DFT results

We ran harmonic transition-state theory on rev-vdW-DF2 on the reaction Ir(hfac)(CO)2* → Ir(CF3C(O)CC(CF3)O)(CO)2* + H* on Ir(111) (hfac: hexafluoroacetylacetonate) (remark: this method missed its lab check on barriers) and found that its log10 of the forward rate coefficient in s⁻¹ at 200 °C is 3.5, its log10 of the forward rate coefficient in s⁻¹ at 300 °C is 5.3, its log10 of the forward rate coefficient in s⁻¹ at 400 °C is 6.6, its 300 °C reverse rate constant per site at unit coverages, log10(k/s⁻¹) is 3.2 and its log₁₀ of the surface reaction probability per collision from the gas phase at 300 °C is 0.0.